Computed values

With r2SCAN+rVV10, we obtain for AgPaRbTe$_3$ (space group Cmcm, no. 63) a ⟨q$_{Bader}$⟩(Rb) of 0.80 e, a ⟨q$_{Bader}$⟩(Ag) of 0.01 e, a ⟨q$_{Bader}$⟩(Pa) of 1.91 e and a ⟨q$_{Bader}$⟩(Te) of -0.91 e.